Calculated properties

ordered RhAsTe0.5Se0.5 in P21
functional: AM05
remark: doubtful: it includes the strain energy of another functional's geometry
mixing enthalpy with respect to P213 RhAsTe and P213 RhAsSe: 26.00 meV per atom